Calculated properties

* MoNF2* + H* → MoNF* + HF* on the Mo/N-terminated β-Mo2N(001) surface: RPBE//rev-vdW-DF2 (remark: this method puts whole depositions too far uphill) reaction energy relative to isolated adsorbed species, without coadsorbate interactions 1.23 eV
* *WCl3 → *WCl2 + *Cl on t-WSi2(112) (tetragonal phase, Si-terminated): optB88-vdW//rev-vdW-DF2 (remark: this method puts whole depositions too far uphill) reaction energy relative to isolated adsorbed species, without coadsorbate interactions -0.42 eV
* WO(C2H5)Cl3(a) → WO(C2H4)Cl3(a) + H(a) on the W(110) facet: rev-vdW-DF2 (remark: this method puts whole depositions too far uphill; a bond is so stretched that an adsorbate may be little more than its pieces) reaction energy relative to isolated adsorbed species, without coadsorbate interactions -0.69 eV
* the reaction Ti(CH3C(CH2)CH3)Cl3* → TiCl3* + CH3C(CH2)CH3* on Al-terminated Al3Ti(110): RPBE//rev-vdW-DF2 (remark: this method puts whole depositions too far uphill) reaction energy relative to isolated adsorbed species, without coadsorbate interactions -0.29 eV
* the reaction C2H5* → C2H4* + H* on Ni(111): optB88-vdW//rev-vdW-DF2 (remark: not checked against measurements) reaction energy relative to isolated adsorbed species, without coadsorbate interactions -0.30 eV
* dissociation of adsorbed CH3C(CH2)CH2 into adsorbed trimethylenemethane and H on Cu(111), tmm: trimethylenemethane: r2SCAN+rVV10//rev-vdW-DF2 (remark: not checked against measurements) reaction energy relative to isolated adsorbed species, without coadsorbate interactions 0.23 eV
* a-SiO2 (1.4 free OH nm⁻²), etch step (*O)2SiF2 + HF(g) + HF(g) → (*O)SiF3 + *OH + HF(g) (HF breaking the Si-O back bond, with a second HF as the proton's relay; once the site has reacted with 1 HF), cleavage of the 1.60 Å bond of the Si initially coordinated by F at 1.58 and 1.58 Å and O at 1.59 and 1.60 Å, cell area 1.45 nm²: HSE06-D3(BJ)//r2SCAN+rVV10 with a CCSD(T) cluster correction (remark: not checked against measurements; one patch of a glass that a learned potential made; one site of one small amorphous model; the surface is metastable, as it has a lower form) relative energy of the separated products (separated reactants = 0) -0.34 eV, relative energy of the adsorbed product state (separated reactants = 0) -0.78 eV
* elementary step Al(N(CH3)2)Br2* → Al(N(CH3)2)Br* + Br* over γ-TiAl(110) with Al termination: rev-vdW-DF2 (remark: this method puts whole depositions too far uphill) reaction energy relative to isolated adsorbed species, without coadsorbate interactions 0.10 eV
* reaction Al(N(CH3)2)(EtCp)* → Al(N(CH3)2)* + (EtCp)* on Al-terminated RuAl(100): r2SCAN+rVV10//rev-vdW-DF2 (remark: this method puts whole depositions too far uphill) reaction energy relative to isolated adsorbed species, without coadsorbate interactions 0.46 eV
* reaction Ir(EtCp)(chd)* + O* → Ir(EtCp)* + cyclo[CH(O)CHCH2CH2CHCH]* on Ir(111), chd: 1,3-cyclohexadiene: optB88-vdW//rev-vdW-DF2 (remark: this method puts whole depositions too far uphill) reaction energy relative to isolated adsorbed species, without coadsorbate interactions -2.43 eV
* CH3NC(CH3)NCH2(a) → CH3NC(CH3)NCH(a) + H(a) on the Ru(10-15) facet: RPBE//rev-vdW-DF2 (remark: not checked against measurements) reaction energy relative to isolated adsorbed species, without coadsorbate interactions 0.41 eV
* hydrogenated a-SiCN containing 39 atom % H (Si36N22C28H54 supercell), reaction Si-H + HCl → Si-Cl + H2 of one molecule with one Si-H bond, at one 1.5 Å Si–H bond selected for a low transition-state energy, attacked Si coordinated by 1 H, 2 N and 1 C, leaving H by 1 Si: PBE0-D3(BJ) on r2SCAN+rVV10 geometries (remark: the same calculation in r2SCAN+rVV10 missed its lab check on reaction energies; the glass is a bond-switching model) overall reaction energy from the separated molecule and glass to the reacted glass and gaseous by-product (negative if exothermic) -0.82 eV
* H-covered 4H-SiC(0001) with bilayer steps, apart from the reacting sites, reaction H(g) + NH2* → NH* + H2(g) (abstraction by a radical) at a surface C atom at a step's edge, neighbouring C site occupied by H, cell area 2.62 nm²: r2SCAN+rVV10 (remark: not checked against measurements) reaction energy after desorption of the gaseous product, relative to the separated reactants -0.67 eV
* a-HfO2 (6.7 OH/nm²), reaction O-[C3H9Si]* + Hf(NMe2)4 → O-Hf(NMe2)3* + [C3H9Si]NMe2 (Hf(NMe2)4 = tetrakis(dimethylamido)hafnium) at a full inhibitor layer of (diethylamino)trimethylsilane (bound by SiMe3(NEt2) + H* → SiC3H9* + C4H11N; 2.5 per nm²), slab cell with a surface area of 1.19 nm²: ωB97M-V//r2SCAN+rVV10 (remark: not checked against measurements; one patch of a glass that a learned potential made; other bonds change too) reaction energy with the products still adsorbed, referenced to the separated reactants -0.44 eV, overall energy change of reaction from isolated reactants to isolated products -0.17 eV
* SiCl(ads) → Cl(ads) + Si(ads) on IrSi(011) (Si termination, cell axes b < a < c): RPBE//rev-vdW-DF2 (remark: not checked against measurements) reaction energy relative to isolated adsorbed species, without coadsorbate interactions -0.13 eV
* bare TiN(100) surface, reaction MoF6 → MoF5* + F* at a full inhibitor layer of bis(dimethylamino)dimethylsilane (bound by SiMe2(NMe2)2 → SiC4H12N* + C2H6N*; 1.1 per nm²), slab cell with a surface area of 1.78 nm²: r2SCAN+rVV10 (remark: not checked against measurements; its electronic state is in doubt) reaction energy with the products still adsorbed, referenced to the separated reactants -6.92 eV
* glassy phosphosilicate network of composition Si32P4O74 with 0.125 P atoms per Si, reaction P-O + HF → P-F + H-O of one molecule with one P-O bond, one bond selected for low ETS, r = 1.58 Å, CN(attacked P) = 4 O, CN(leaving O) = 2 P, θ(P–O–P) = 132°: rev-vdW-DF2 on r2SCAN+rVV10 geometries (remark: the same calculation in r2SCAN+rVV10 missed its lab check on reaction energies; the glass is a bond-switching model) energy change on reaction, starting from the free gas and the gas-free glass (negative when favoured) -0.21 eV
* amorphous InGaZnO4, reaction Zn-O + HF → Zn-F + H-O of one molecule with one Zn-O bond, at one 2.08 Å bond picked as typical, with the attacked Zn bonded to 5 O, and the leaving O to 3 Zn and 1 In at angles of 86°, 110° and 116° to the bond: r2SCAN on r2SCAN+rVV10 geometries (remark: the same calculation in r2SCAN+rVV10 missed its lab check on reaction energies; a learned potential made the glass; other bonds change too; the search is unsure in glasses with a metal; the molecule falls apart with no barrier) energy change on reaction, starting from the free gas and the gas-free glass (negative when favoured) -0.31 eV
* stepped silicon (001)-(2×1) surface, rebonded SB edge structure, all other surface sites capped by H, reaction SiH2(g) → SiH2* (addition to dangling bonds; the Si atom bridges the two sites) at the two atoms of the upper terrace's last dimer (bare Si and bare Si), lateral cell area of 4.73 nm²: HSE06-D3(BJ)//r2SCAN+rVV10 with a ωB97M-V cluster correction (remark: not checked against measurements; a structure isn't fully relaxed) reaction energy relative to the separated reactants -3.50 eV
* the reaction Cu(cyclo[CCH2CH2CHCHCH2CH2CH])(hfac)* → Cu(hfac)* + cyclo[CCH2CH2CHCHCH2CH2CH]* on Al-terminated θ-CuAl2(001), hfac: hexafluoroacetylacetonate: rev-vdW-DF2 (remark: this method puts whole depositions too far uphill; the surface itself rearranges) reaction energy relative to isolated adsorbed species, without coadsorbate interactions -0.54 eV
* a-TiO2 (4.1 OH/nm²), reaction O-H* + MoOF4 → O-MoOF3* + HF, slab cell with a surface area of 1.46 nm²: r2SCAN+rVV10 (remark: not checked against measurements; one patch of a glass that a learned potential made) reaction energy with the products still adsorbed, referenced to the separated reactants -0.99 eV, overall energy change of reaction from isolated reactants to isolated products -0.41 eV, E(separated products) − E(separated reactants), with the surface annealed -0.54 eV, product desorption energy 0.58 eV
* AlH2(CH3)* dissociation into AlH2* and CH3* on the Al/Ir-terminated IrAl(110) surface: r2SCAN+rVV10//rev-vdW-DF2 (remark: this method puts whole depositions too far uphill; a bond is so stretched that an adsorbate may be little more than its pieces) reaction energy relative to isolated adsorbed species, without coadsorbate interactions 0.86 eV
* CH2CH(C)O(a) → CHCH(C)O(a) + H(a) on the Rh(211) facet: optB88-vdW//rev-vdW-DF2 (remark: not checked against measurements) reaction energy relative to isolated adsorbed species, without coadsorbate interactions 0.27 eV
* a-SiOₓ (x = 1.5, Si44O66 model), reaction Si-Si + HF → Si-F + H-Si of one molecule with one Si-Si bond, single site chosen for a low-energy TS: bond length 2.33 Å, Si under attack bound to 2 O and 2 Si, departing Si bound to 2 O and 2 Si with angles of 101°, 111° and 122° to that bond: r2SCAN+rVV10 (remark: this method missed its lab check on reaction energies; the glass is a bond-switching model) energy change on reaction, starting from the free gas and the gas-free glass (negative when favoured) -0.97 eV
* COH* → CO* + H* on the Si-terminated (10-11) surface of hexagonal MoSi2: RPBE//rev-vdW-DF2 (remark: not checked against measurements) reaction energy relative to isolated adsorbed species, without coadsorbate interactions -1.03 eV
* the reaction SiBr2(CH3)2* → SiBr(CH3)2* + Br* on Mo(110): RPBE//rev-vdW-DF2 (remark: not checked against measurements) reaction energy relative to isolated adsorbed species, without coadsorbate interactions 0.18 eV
* CH2-bridged OSG (SiCOH) with CH2 at 25% of the bridging sites (modeled as Si32C16O48H32), reaction Si-C + HF → Si-F + H-C of one molecule with one Si-C bond, lowest-lying among such bonds considered: rev-vdW-DF2 on r2SCAN+rVV10 geometries (remark: the same calculation in r2SCAN+rVV10 missed its lab check on reaction energies; the glass is a bond-switching model) energy change on reaction, starting from the free gas and the gas-free glass (negative when favoured) -1.53 eV
* clean antimony-terminated silicon (001) surface, 2×1, reaction Si (adatom) + Sb (top layer) → Si (top layer) + Sb (adatom) (an adatom's exchange into the top layer), lateral cell area of 2.36 nm²: r2SCAN+rVV10 (remark: not checked against measurements) ΔE_rxn -0.34 eV, best-site reaction energy to the product, among the sites sampled -0.54 eV
* SiH2SiH2* → 2 SiH2* on Si-terminated NiSi2(111): optB88-vdW//rev-vdW-DF2 (remark: not checked against measurements) reaction energy relative to isolated adsorbed species, without coadsorbate interactions 0.50 eV
* SiCl2I2(ads) → SiCl2I(ads) + I(ads) on Si-terminated RhSi(011) (MnP type, axes b < a < c): rev-vdW-DF2 (remark: not checked against measurements) reaction energy relative to isolated adsorbed species, without coadsorbate interactions -1.49 eV
* *CHOH → *CH + *OH on the Si-terminated (111) facet of C54-TiSi2: optB88-vdW//rev-vdW-DF2 (remark: not checked against measurements) reaction energy relative to isolated adsorbed species, without coadsorbate interactions -1.58 eV
* elementary step NH3* + F* ⟶ NH2* + HF* on Ni-terminated δ-phase Ni2Si(100) (axes b < a < c): optB88-vdW//rev-vdW-DF2 (remark: not checked against measurements) reaction energy relative to isolated adsorbed species, without coadsorbate interactions 1.04 eV